DFT (r2SCAN) gives trigonal Zn₆Se₅Te (space group P-3m1) a formation energy of -0.47 eV/atom. hybrid DFT (HSE06) gives orthorhombic Al₂PoTe₂ (space group Imm2) a formation energy of -0.48 eV/atom. PET-OMAD-S (machine-learned potential) gives orthorhombic Ga₇P₃As₃Sb (space group Imm2) a formation energy of -0.30 eV/atom. DFT (r2SCAN) predicts that tetragonal SrCaB₄C₄ (space group P4/mcc) has a formation energy of -0.44 eV/atom. DFT (PBEsol) gives rhombohedral MnFe₂Al₄ (space group R-3m) a formation energy of -0.27 eV/atom. DFT (r2SCAN) predicts that CuAgHgSiS4 (space group I-4) has a formation energy of -0.46 eV/atom. DFT (PBEsol) gives rhombohedral MnB₂GeO₆ (space group R-3) (ferromagnetic) a formation energy of -2.02 eV/atom. RPA@r²SCAN predicts that tetragonal YAuAg (space group I4mm) (remark: doubtful: it includes the strain energy of another functional's geometry) has a formation energy of -0.63 eV/atom. TM gives trigonal Sn₃Zr₂SSe₉ (space group P3m1) (remark: doubtful: it includes the strain energy of another functional's geometry) a formation energy of -0.84 eV/atom. DFT (PBEsol) gives orthorhombic GaBSbAs (space group Pmm2) a formation energy of 0.18 eV/atom. PET-MAD-S 1.6 (machine-learned potential) gives trigonal ZrMoSi₂C₄ (space group P3m1) (P3m1 site ordering, fraction of unlike pairs = 30%) a formation energy of 0.05 eV/atom. RPA@r²SCAN gives rhombohedral InGeP (space group R3m) (remark: doubtful: it includes the strain energy of another functional's geometry) a formation energy of 0.07 eV/atom. MACE-MPA-0 (machine-learned potential) predicts that hexagonal V₄C₂InSn (space group P-6m2) has a formation energy of -0.38 eV/atom. DFT (LDA) predicts that orthorhombic PdNi₅B₂ (space group Immm) (remark: doubtful: it includes the strain energy of another functional's geometry) has a formation energy of -0.19 eV/atom. DFT (LDA) predicts that HfTi2Al2N5 (space group R-3m) (remark: doubtful: it includes the strain energy of another functional's geometry) has a formation energy of -1.85 eV/atom. hybrid DFT (HSE06) predicts that tetragonal Au₅AgSb (space group P4/mmm) (remark: doubtful: it includes the strain energy of another functional's geometry) has a formation energy of 0.03 eV/atom.